At the r²SCAN level, AgGaO2 (space group R3m) shows an effective mass of electrons in the (001) plane of 0.28 m0 and an effective electron mass in the c direction of 0.21 m0. At the r²SCAN+rVV10 level, C24H18BrCo2KO8 (space group P-1) shows a conduction-band effective mass at 6° from [11−1] of 1.0 m0, a conduction-band effective mass at 16° from [1−10] of 4.9 m0 and a conduction-band effective mass at 12° from [111] of 12 m0. According to r²SCAN, NaAlAsH (space group P63mc) has an effective mass of electrons in the (001) plane of 0.29 m0 and an effective electron mass in the c direction of 0.62 m0. At the r²SCAN+rVV10 level, KLaPo2 (space group R-3m) shows an effective mass of electrons in the (001) plane of 0.53 m0 and an effective electron mass in the c direction of 0.69 m0. At the r²SCAN+U+rVV10 level, C2O6V (space group P-1) shows a conduction-band effective mass at 7° from the a axis of 1.3 m0 and an effective electron mass at 6° to the b* axis of 5.1 m0. According to r²SCAN+rVV10, C6H24B2CrN2 (space group C2/c) has a conduction-band effective mass at 9° from the a axis of 4.9 m0, an electron effective mass along the b axis of 15 m0 and a me* at 9° from the ab-plane normal of 22 m0. According to r²SCAN+rVV10, CsCuPuS3 (space group Cmcm) has an electron effective mass along the a axis of 4.0 m0 and an effective electron mass in the c direction of 7.0 m0. According to r²SCAN, AsF8H2K (space group C2/m) has an electron effective mass along the b axis of 0.96 m0, a conduction-band effective mass at 4° from the a axis of 1.1 m0 and a me* at 4° from the ab-plane normal of 1.4 m0. According to r²SCAN+rVV10, CsCdBrCl2 (space group P4/mmm) has an effective mass of electrons in the (001) plane of 0.27 m0 and an effective electron mass in the c direction of 0.23 m0. At the r²SCAN+rVV10 level, ordered InI0.2Cl0.8 (space group C2/m) shows a conduction-band effective mass at 8° from the a axis of 0.23 m0, an electron effective mass along the b axis of 0.41 m0 and a me* at 8° from the ab-plane normal of 0.64 m0. At the r²SCAN level, Cu3O8P2 (space group P-3m1) shows an effective mass of electrons in the (001) plane of 11 m0 and an effective electron mass in the c direction of 30 m0. According to r²SCAN, BiO8TaTi2 (space group C2/m) has an electron effective mass along the b axis of 2.2 m0, a conduction-band effective mass at 14° from the a axis of 2.8 m0 and a me* at 14° from the ab-plane normal of 3.2 m0.